Calculated properties

When F solute at the Σ3 (112)[1-10] STGB in fcc Rh (one solute atom per 0.71 nm²) is calculated with r²SCAN (remark: this method missed its lab check), the lowest segregation energy, referenced to a substitutional site in bulk Rh (negative values favour segregation) is -1.05 eV.